Simulation summary

crystal  symmetry  functional  electron effective mass m* [m₀]
SrSbS₂I  P2₁/m  TASK  0.38